Simulation summary

compound  functional  remark  log10 of the forward rate constant in s⁻¹ at 200 °C, per site at unit coverages  log10 of the forward rate constant in s⁻¹ at 300 °C, per site at unit coverages  log10 of the forward rate constant in s⁻¹ at 400 °C, per site at unit coverages  log10 of the reverse rate constant in s⁻¹ at 300 °C, per site at unit coverages
the reaction Ti(CH3CH(CH3)O)4(NH2)* + H* → Ti(CH3CH(CH3)O)3(NH2)* + CH3CH(CH3)OH* on N/Ti-terminated TiN(100)  harmonic transition-state theory on optB88-vdW//rev-vdW-DF2  the same calculation in rev-vdW-DF2 missed its lab check on barriers; the saddle is only one stage's, and another may be higher; the barrier may be too low, as DFT didn't follow the whole path; DFT didn't follow the whole path  -4.0  -0.8  1.4  3.4